First-principles data

Formula & Space group & Case & Functional & Result \\
\hline
molybdenum nickel phosphide MoNiP & P-62m, no. 189 & - & DFT (r2SCAN) & work of adhesion on sapphire(0001) (r2SCAN) 1.14 J/m² \\
D022 niobium trialuminide & I4/mmm, no. 139 & - & DFT (r2SCAN) & work of adhesion on sapphire(0001) (r2SCAN) 0.89 J/m²; γ_int with α-Al₂O₃(0001) (r2SCAN) 2.82 J/m²; wetting ratio Wa/Wc on α-Al₂O₃(0001) from the r2SCAN meta-GGA 0.24 \\
Cu3GeTe4 & I-42m, no. 121 & partner: sapphire(0001), face: (1 1 2) & DFT (r2SCAN) & work of adhesion on sapphire(0001) (r2SCAN) 0.42 J/m²; wetting ratio Wa/Wc on α-Al₂O₃(0001) from the r2SCAN meta-GGA 0.49 \\
Rh5Ir3 & P4/mmm & - & DFT (r2SCAN) & work of adhesion on sapphire(0001) (r2SCAN) 0.95 J/m² \\